DFT results

Crystal & Space group & System & Method & Result \\
\hline
AlZr$_{3}$C$_{2}$ MAX phase & P6$_{3}$/mmc, No. 194 & $\mathrm{Cr_{Al}}$, 1 in 6 & MACE-MPA-0 (machine-learned potential) & substitution energy 1.94 eV \\
Fe2CoPt3 & P4/mmm & Pd substituting for Pt (site 3 of 4), 8.33% Pd & r²SCAN & average DOS within approximately ±0.4 eV of the Fermi level 0.663 states/eV per atom; spin polarization near the Fermi level -54.90 %; cell spin magnetic moment 37.31 μ_B; largest on-site spin moment 3.179 μ_B \\
wurtz-stannite CdLi$_{2}$GeO$_{4}$ & - & $\mathrm{Zn_{Cd}}$, 1 in 4 & HSE & calculated largest energy gap near the Fermi level 4.291 eV; calculated electronic gap between occupied and empty levels 4.291 eV \\
Ga$_{3}$InP$_{4}$ & P-4m2, No. 115 & neutral $\mathrm{Ga_{In}}$, 32-atom cell, from the pure elements & PET-MAD-S 1.6 (machine-learned potential) & E$_{f}$ -0.36 eV \\